Simulation summary

| Compound | Space group | System | Theory | Remark | Result |
|---|---|---|---|---|---|
| TiPt | - | (110)-oriented slab, about 8 Å thick, with Au for the outermost Pt | PBEsol | - | density of states within about 0.2 eV of the Fermi level 1.129 states/eV per atom |
| Au3InGaSb | - | (100)-oriented slab, about 8 Å thick (on the ordered crystal's own axes) | r2SCAN | - | density of states within about 0.2 eV of the Fermi level 0.450 states/eV per atom |
| tetragonal YCuBi2 (100) | P4/nmm, no. 129 | 6.7 Å film | r2SCAN | - | density of states within about 0.2 eV of the Fermi level 0.500 states/eV per atom |
| orthorhombic SrGa2Al (010) | Pnma, no. 62 | 10.4 Å film | r²SCAN+D3(BJ) | doubtful | density of states within about 0.2 eV of the Fermi level 0.392 states/eV per atom |
| hexagonal HfRhGe (10-10) | P-62m, no. 189 | 22.7 Å film | PBEsol | - | density of states within about 0.2 eV of the Fermi level 0.659 states/eV per atom |
| tetragonal Ca2RhN2 (001) | I4/mmm, no. 139 | 18.4 Å film | HSEsol | - | density of states within about 0.2 eV of the Fermi level 0.498 states/eV per atom |
| CdSn4Te5 | I4/m | - | MS1 | - | density of states within about 0.2 eV of the Fermi level 0.122 states/eV per atom |
| cubic ordered SrMg0.5Zn0.5 (110) | Fm-3m, no. 225 | 11.2 Å film | HSE06 | - | density of states within about 0.2 eV of the Fermi level 0.751 states/eV per atom |
| tetragonal NbVB | I4/mmm, no. 139 | - | PBEsol | - | density of states within about 0.2 eV of the Fermi level 0.461 states/eV per atom |
| orthorhombic ScRhSi3 | Cmmm, no. 65 | - | r2SCAN | - | density of states within about 0.2 eV of the Fermi level 0.390 states/eV per atom |
| rhombohedral IrRh2CoAl4 (10-10) | R-3m, no. 166 | 6.0 Å film | r2SCAN | - | density of states within about 0.2 eV of the Fermi level 0.333 states/eV per atom; spin polarisation near the Fermi level -22.24 %; largest spin moment on one atom 1.427 μB |
| CoIn2 | - | (101)-oriented slab, about 8 Å thick, with Ni for the outermost Co | HSE06 | doubtful: the cells may be in different spin or electronic states, so their differences needn't come from the stated change | density of states within about 0.2 eV of the Fermi level 0.521 states/eV per atom |
| rhombohedral Mg5Y (10-10) | R32, no. 155 | 8.0 Å film | HSE06 | - | density of states within about 0.2 eV of the Fermi level 0.572 states/eV per atom |
| rhombohedral CaMgAu4In2 | R-3m, no. 166 | - | r²SCAN+SOC | - | density of states within about 0.2 eV of the Fermi level 0.304 states/eV per atom |
| AlCu | - | (010)-oriented slab, about 8 Å thick (on the ordered crystal's own axes), with Ti for the outermost Al | HISS | - | density of states within about 0.2 eV of the Fermi level 0.358 states/eV per atom |
| tetragonal Ti2NbIn (110) | P4/mmm, no. 123 | 7.1 Å film | MS1 | - | density of states within about 0.2 eV of the Fermi level 1.236 states/eV per atom |